Computed values

compound, symmetry, case, method, result
Cu2GeSSe2, Cmc21, +1.2% biaxial strain in the (010) plane, r²SCAN, strain energy 2.380 meV atom⁻¹; mean in-plane stress (negative in compression) 1.541 GPa
ordered Zr2Ge0.5Si0.5, "I422, No. 97", -, HSE06, frequency of the lowest Γ-point optical mode (negative values denote imaginary frequencies) 138.4 cm⁻¹
Sn3Co2Mn, "Cmmm, No. 65", -, PET-OMat-S (machine-learned potential), frequency of the lowest Γ-point optical mode (negative values denote imaginary frequencies) 73.60 cm⁻¹
KClF2, "C2/m, No. 12", -, r²SCAN, bulk modulus 15 GPa